First-principles data

Within AM05, CaMgAu₂In₂ in #164 (remark: doubtful: it includes the strain energy of another functional's geometry) is found to have a formation energy per atom of -0.49 eV/atom.